Calculated properties

Task: estimate the DFT (PBEsol) result for a Br_{Se} center (site 2 of 2) in Pb3SSeTe in P3m1 (1 of 6 replaced).
Answer: substitution energy -0.1 eV

Task: estimate the r2SCAN+rVV10 result for the Hg$_{Ga}$ defect (next to 4 As) in Ga$_{3}$Al$_{3}$P$_{4}$As$_{2}$ in P$\bar{4}$m2 (1 out of 12).
Answer: substitution energy 1.9 eV

Q: What does optB88-vdW give for the Hf$_{Ti}$ defect in TiRh$_{4}$Zn$_{2}$Al in P4/mmm (1 out of 4) (remark: doubtful: it includes the strain energy of another functional's geometry)?
A: The substitution energy is -0.4 eV.

Task: estimate the DFT (r2SCAN) result for the Li$_{Ge}$ defect in TaGe$_{2}$ (tantalum digermanide) in P3$_{2}$12 (1 out of 18).
Answer: substitution energy -0.1 eV

Task: estimate the r2SCAN+D3(BJ) result for the Sr$_{Bi}$ defect in Bi$_{2}$Si$_{3}$O$_{9}$ in P6$_{3}$/m (1 out of 4).
Answer: substitution energy -2.4 eV

Q: What does MACE-MPA-0 (machine-learned potential) give for the Be$_{Al}$ defect in MnAl (manganese aluminum) in Pm$\bar{3}$m (1 out of 16)?
A: The substitution energy is 0.6 eV.

Task: estimate the optB88-vdW result for the Cl$_{Se}$ defect in famatinite-type Cu$_{3}$AsSe$_{4}$ (1 out of 16) (remark: doubtful: it includes the strain energy of another functional's geometry).
Answer: substitution energy -1.1 eV

Task: estimate the DFT (r2SCAN) result for the Se$_{S}$ defect (next to 3 Hg and 1 Zn) in ordered Hg$_{0.25}$Zn$_{0.75}$S$_{0.75}$Te$_{0.25}$ in P3m1 (1 out of 12).
Answer: substitution energy 0.2 eV

Q: What does PET-OMat-S (machine-learned potential) give for P substituting for Te (4-fold site) in Rh3Te8 in R-3 (1 in 24)?
A: The substitution energy is 0.2 eV.

Q: What does AM05 give for W substituting for V in L10 VIr in P4/mmm (1 in 16) (remark: doubtful: it includes the strain energy of another functional's geometry)?
A: The substitution energy is 0.5 eV.

Task: estimate the DFT (r2SCAN) result for Pt substituting for Li in Cs2LiPO4 in Cmc21 (1 in 4).
Answer: substitution energy 5.8 eV

Q: What does hybrid DFT (HSE06) give for the Sb$_{Ge}$ defect (6-fold site) in Ca$_{3}$Mg$_{4}$Ge$_{4}$ in C2/m (1 out of 12)?
A: The substitution energy is -0.2 eV.

Task: estimate the DFT (PBEsol) result for Al substituting for V in B2 VRu in Pm-3m (1 in 16).
Answer: substitution energy -1.8 eV

Task: estimate the DFT (PBEsol) result for the P$_{Se}$ defect (next to 2 Cd, 1 Hg and 1 Zn) in ordered Cd$_{0.375}$Hg$_{0.375}$Zn$_{0.25}$Se in Cmm2 (1 out of 16).
Answer: substitution energy 1.6 eV

Task: estimate the DFT (PBEsol) result for the Fe$_{Hf}$ defect in AlB2-type hafnium diboride in P6/mmm (1 out of 8) (remark: doubtful).
Answer: substitution energy 4.0 eV

Task: estimate the hybrid DFT (HSE06) result for the S$_{N}$ defect (site 1 of 2) in ordered Ga$_{2.5}$Al$_{0.5}$NAs$_{2}$ in Cm (1 out of 6) (remark: doubtful: it includes the strain energy of another functional's geometry).
Answer: substitution energy -1.1 eV

Task: estimate the DFT (PBEsol) result for the Cu$_{Ga}$ defect in LaAu$_{5}$Ga$_{2}$Sn in P4/mmm (1 out of 8).
Answer: substitution energy 0.8 eV

Q: What does MS0 give for the Se$_{Sb}$ defect (site 4 of 6) in ordered In$_{0.625}$Al$_{0.375}$Sb in Amm2 (1 out of 16)?
A: The substitution energy is -0.1 eV.

Task: estimate the PET-MAD-S 1.6 (machine-learned potential) result for the S$_{Se}$ defect (site 1 of 2) in a sheet of ReSeTe (1 out of 12).
Answer: substitution energy -0.4 eV

Task: estimate the SevenNet-0 (machine-learned potential) result for the Pd$_{Cu}$ defect in hexagonal β-CuCNS (1 out of 8).
Answer: substitution energy 0.4 eV

Task: estimate the r2SCAN+D3(BJ)-ATM result for the Zn$_{Al}$ defect in ScCu$_{4}$Al in F$\bar{4}$3m (1 out of 4).
Answer: substitution energy 0.5 eV

Q: What does SevenNet-0 (machine-learned potential) give for the C$_{B}$ defect in Ba$_{2}$Pd$_{6}$BAs in R$\bar{3}$m (1 out of 4)?
A: The substitution energy is 1.7 eV.

Q: What does DFT (PBEsol) give for the Al$_{In}$ defect in CuInBrI$_{3}$ in P1 (1 out of 5)?
A: The substitution energy is -0.8 eV.

Q: What does hybrid DFT (HSE06) give for the Mn$_{Nb}$ defect in monoclinic aluminium niobate (1 out of 6)?
A: The substitution energy is 6.8 eV.